{"compound": "amorphous InGaZnO4 (cooled at 270 K/ps)", "system": "O atom (bonded to 1 In, 1 Ga and 1 Zn; 3.90 Å from the defect) at interstitial H (charge -1; as H on metal; nearest metals In at 1.9 Å, In at 1.9 Å, Zn at 2.9 Å, Ga at 3.1 Å and Zn at 3.7 Å)", "method": "LAK on r²SCAN geometries", "remark": "such values missed their lab check; a learned potential made the glass; usually not the lowest form at this charge", "oxygen-17 quadrupolar coupling C_Q [MHz]": 5.22}